compound; system; functional; remark; highest filled level relative to the wurtzite film's (aligned at the anions) [eV]; lowest empty level relative to the wurtzite film's (aligned at the anions) [eV]
layered hexagonal (held flat) ZnO; clamped to the wurtzite phase's (0001) plane at -3% biaxial strain; HSE06 on r2SCAN+rVV10 geometries; not checked against measurements; 0.41; 0.73